1. Li2MgGa3 [R-3m]: r²SCAN spectral width of the hyperbolic region 0.00 eV, CIE 1976 a,b chroma 9, L* 81, a* (CIE 1976 L*a*b*) 1, b* value -9, smallest principal value of ħω_p 3.53 eV
2. PbBiTe [P3m1]: r²SCAN+rVV10 spectral width of the hyperbolic region 0.00 eV, CIE 1976 a,b chroma 3, L* 97, a* (CIE 1976 L*a*b*) 1, b* value 3, smallest principal value of ħω_p 9.69 eV